{"formula": "Mn2SeTe", "sg": "P-6m2", "case": "+0.8% biaxial strain in the (0001) plane", "xc": "GGA-PBE", "net magnetic moment μ [Bohr magnetons per atom]": 0.00}